Computed values

ScRhH3 (space group Cmcm) was studied in DFT (PBEsol), where its phonon-limited electrical resistivity at room temperature in the lowest-resistivity direction equals 3.27 μΩ cm, its ratio of the resistivity along the least conductive direction to that along the most conductive equals 56.75, its resistivity due to phonon scattering at 77 K, calculated with Ziman's formula equals 1.07 μΩ cm, its relative temperature coefficient of the electron-phonon resistivity, d(ln ρ)/dT, at room temperature equals 0.47 % per K, its τ_Drude(300 K) equals 36.6 fs and its Drude plasma frequency ωp from PBEsol equals 3.77 eV.

Within r2SCAN+rVV10, Tl2AgScF6 (space group Fm-3m) is found to have a total magnetic moment per atom of 0.0 μB per atom.